{"formula": "InBN2", "sg": "P3m1", "xc": "DFT-r2SCAN", "formation enthalpy [eV/atom]": 0.1}
{"formula": "V4C2SnPb", "sg": "P-6m2", "xc": "AM05", "remark": "doubtful: it includes the strain energy of another functional's geometry", "formation enthalpy [eV/atom]": -0.3}
{"formula": "InAlPSb", "sg": "P2_1/m", "xc": "DFT-HSE06", "formation enthalpy [eV/atom]": -0.1}
{"formula": "TiNbRh2Cu", "sg": "Ama2", "xc": "DFT-PBEsol", "formation enthalpy [eV/atom]": -0.3}
{"formula": "Ti3NbMn4", "sg": "Fmmm", "xc": "DFT-r2SCAN", "remark": "doubtful: it includes the strain energy of another functional's geometry", "formation enthalpy [eV/atom]": 0.0}
{"formula": "Mg4RhPd2Ag", "sg": "R-3m", "xc": "DFT-PBEsol", "formation enthalpy [eV/atom]": -0.5}
{"formula": "AlGa6As7", "sg": "R3m", "xc": "DFT-HSE06", "formation enthalpy [eV/atom]": -0.5}
{"formula": "InTiTe2", "sg": "P4/mmm", "xc": "DFT (LDA)", "remark": "doubtful: it includes the strain energy of another functional's geometry", "formation enthalpy [eV/atom]": -0.2}
{"formula": "CdHg5S2Te4", "sg": "P3m1", "xc": "DFT-PBEsol", "formation enthalpy [eV/atom]": -0.2}
{"formula": "MoIr3Mn2", "sg": "C2/m", "xc": "MACE-MPA-0 (machine-learned potential)", "remark": "not the ground state", "formation enthalpy [eV/atom]": -0.1}
{"formula": "PbCd3S4", "sg": "Cm", "xc": "PBEsol+D3(BJ)", "remark": "doubtful: it includes the strain energy of another functional's geometry", "formation enthalpy [eV/atom]": -0.6}
{"formula": "Fe2Al3Si", "sg": "Fd-3m", "xc": "DFT-r2SCAN", "formation enthalpy [eV/atom]": -0.2}